First-principles data

| Crystal | Symmetry | System | Method | Remark | Result |
|---|---|---|---|---|---|
| one adsorbed Mn atom on an Cu(100) substrate | - | - | PBEsol | the same calculation in r2SCAN+rVV10 missed its lab check on metal adatoms | ΔE_ads from the free atom (negative = exothermic) -3.044 eV |
| CaPtGe | Pnma, no. 62 | crystal structure from r2SCAN, cell edges b, a, c in order of increasing length | PBEsol | - | average carrier speed at the Fermi level 5.48 ×10⁵ m/s |